Q: What does r2SCAN on r2SCAN+rVV10 geometries give for a surface W atom (bonded to H and 10 W; level with the adsorbate-free surface's top heavy atom; one of 2 alike) beside reacted HexSH (split into C6H13S (on W) and H (on W)) on clean W(110) (surface coverage 0.88 nm⁻²) (remark: other products may be lower)?
A: The ground-state q_Bader(W) is 0.12 e, the Bader charge of W with the core hole (hole charge included) is -0.47 e and the CLS_max − CLS_min for W 4f7/2 over like atoms (initial state) is 0.07 eV.